Computed values

When the reaction ZrF4* + SiCl3* → ZrF3* + SiCl3F* on Si-terminated ZrSi2(021) (axes c < a < b) is calculated with r²SCAN+rVV10//rev-vdW-DF2 (remark: this method puts whole depositions too far uphill), the reaction energy (each species adsorbed separately) is 0.85 eV.

We ran HSE06 hybrid DFT on an O vacancy in the interfacial region between Al2O3 and the As-terminated In0.5Ga0.5As(001) substrate (1.3 Å into the amorphous Al2O3 from interface 2, the lower As-terminated (001) face of In0.5Ga0.5As against Al2O3, at a site bonded to 3 Al) (remark: one site in one model; this method missed its lab check) and found that its isotropic Al-27 hyperfine coupling of the atom with the most spin (charge state +1) is 404.7 MHz.